Calculated properties

crystal & space group & functional & remark & formation energy [eV/atom] \\
\hline
Na₃WO₃F₃ & No. 146 & HSE06 hybrid DFT & - & -2.6 \\
intermetallic SrMgAu₂Al₂ & No. 164 & DFT (PBEsol) & - & -0.6 \\
intermetallic BaYPt₂ & No. 123 & OFR2 & - & -1.0 \\
aluminum orthotantalate & No. 216 & RPA@r2SCAN & - & -3.0 \\
CaRhSi3 & I4mm & HSE06 hybrid DFT & doubtful: it includes the strain energy of another functional's geometry & -0.7 \\
Zr2CO & P4mm & DFT-LDA & doubtful: it includes the strain energy of another functional's geometry & -2.0 \\
intermetallic Y₄LaAl₅ & No. 123 & r2SCAN+rVV10 & - & -0.5 \\
CdCu2SiSe4 & I-42m & r2SCAN+rVV10 & - & -0.5 \\
CdHg₂Zn₂S₅ (cadmium mercury zinc sulfide) & No. 160 & DFT (PBEsol) & - & -0.5 \\
InGaAl₂P₄ (indium gallium aluminum phosphide) & No. 115 & SCAN & - & -0.6 \\
CoRu₃Pd₄Si₄ (cobalt ruthenium palladium silicide) & No. 121 & DFT (PBEsol) & - & -0.4 \\
ZrNbGe2Sb2 & P4mm & MACE-MPA-0 (machine-learned potential) & - & -0.5 \\
BeMgCd₂Te₄ (beryllium magnesium cadmium telluride) & No. 111 & MACE-MPA-0 (machine-learned potential) & - & -0.5 \\
SbTlF₆ & No. 148 & SevenNet-l3i5 (machine-learned potential) & - & -2.3 \\
Ga₅PAsSb₃ & No. 44 & PET-OMAD-S (machine-learned potential) & - & -0.2 \\
WV₂S₂Se₄ & No. 8 & rVV10 & - & -0.7 \\
intermetallic V₆RuCo & No. 200 & r2SCAN+rVV10 & - & -0.2 \\
Sc₂TaNbGe₂ (scandium tantalum niobium germanide) & No. 115 & optB86b-vdW & - & -0.6 \\
Cs₂BaSrF₆ (cesium barium strontium fluoride) & No. 225 & MS1 & - & -3.4 \\
Mg₃Zn₄Se₇ (magnesium zinc selenide) & No. 146 & HSE06 hybrid DFT & - & -1.1 \\
intermetallic Ag₅AuCu₂ & No. 139 & r2SCAN+SOC & - & 0.0 \\
intermetallic TiPdAl & No. 189 & DFT (PBEsol) & - & -0.7 \\
MgRh₂NiC (magnesium rhodium nickel carbide) & No. 123 & MACE-MPA-0 (machine-learned potential) & - & -0.3 \\
Y₂ZnSi₂ (yttrium zinc silicide) & No. 71 & optB88-vdW & - & -0.6 \\